{"formula": "tellurium(VI) oxide (TeO3)", "sg": "R-3c, no. 167", "case": "-3% equibiaxial strain in (11-20)", "xc": "DFT-PBEsol", "static permittivity": 14}